formula & space group & system & method & result \\
\hline
NbCo3 (0001) & P6_3/mmc, No. 194 & 8.3 Å film & PBE & γ_surf 2.67 J/m² \\
NbSSe & P6_3mc, No. 186 & - & PBE+D3(BJ) & near-Fermi-level density of states (DOS, window half-width ≈ 0.2 eV) 0.865 states/eV per atom \\